DFT results

AgCuAu2Sn2 (space group Immm) (-0.75% uniaxial strain along [001]) was studied in DFT-PBE, where its longest distance from Sn to its first shell of neighbours equals 3.076 Å.

CuInSn2O6 (space group Pmm2) (-2.4% uniaxial strain along [001]) was studied in DFT-PBEsol, where its longest distance from Sn to its first shell of neighbours equals 2.104 Å and its mean transverse strain equals 0.395 %.